Calculated properties

We ran vdW-DF3-opt2 on ilmenite-type magnesium metastannate (R-3) and found that its V/N is 11.5 Å³ per atom. We ran GFN1-xTB (tight binding) on Ge3Si2 (Imm2) and found that its V/N is 23.4 Å³ per atom. We ran PBEsol on Cs3Rb2CuSb2 (R-3m) and found that its V/N is 40.3 Å³ per atom. We ran r2SCAN on IrAgPtNiAl4 (Amm2) and found that its V/N is 13.9 Å³ per atom.